Calculations on CdGa₄Sb₄S (space group Cm, No. 8) with r²SCAN yield a magnetization M of 0.0 μB per atom.

With r²SCAN, we obtain for Bi₇TiV₈O₃₂ (space group P1, No. 1) (remark: the magnetic order is undecided) a magnetization M of 0.0 μB per atom.

With HSE06+D3, we obtain for Bi₂SiS₄ (space group R3̄m, No. 166) a magnetization M of 0.0 μB per atom.

With GGA-PBEsol, we obtain for TlPd2Se3 (space group P-3m1) a magnetization M of 0.0 μB per atom.

Calculations on FeCo₆Al₅ (space group Cmmm, No. 65) with r²SCAN yield a magnetization M of 0.0 μB per atom.

Calculations on SrMg₇Ni₁₆O₃₂ (space group I4̄2m, No. 121) with r2SCAN+U yield a magnetization M of 0.3 μB per atom.

Calculations on Ag₁₆Al₁₅AsTe₈Se₂₄ (space group P1, No. 1) with r²SCAN yield a magnetization M of 0.0 μB per atom.

Calculations on NaNd₄Se₅ (space group I4/m, No. 87) with r²SCAN (remark: 4f moments left out) yield a magnetization M of 0.0 μB per atom.

With r2SCAN+rVV10, we obtain for KTl₃Se₂ (space group C2/m, No. 12) a magnetization M of 0.0 μB per atom.

Calculations on LiCaSb (space group Pnma, No. 62) with r²SCAN yield a magnetization M of 0.0 μB per atom.

With r²SCAN, we obtain for La₂MgGeO₆ (space group R3̄, No. 148) a magnetization M of 0.0 μB per atom.

With r²SCAN, we obtain for ZnAlON (space group Pna21) a magnetization M of 0.0 μB per atom.

Calculations on Zn16Be16Te31S (space group Imm2) with HSEsol yield a magnetization M of 0.0 μB per atom.

Calculations on hexagonal NbSi₂ with r²SCAN yield a magnetization M of 0.0 μB per atom.

Calculations on Pt₇Sn (space group Fm3̄m, No. 225) with r²SCAN yield a magnetization M of 0.0 μB per atom.

With r2SCAN+rVV10, we obtain for Eu (space group Cmme, No. 67) a magnetization M of 0.0 μB per atom.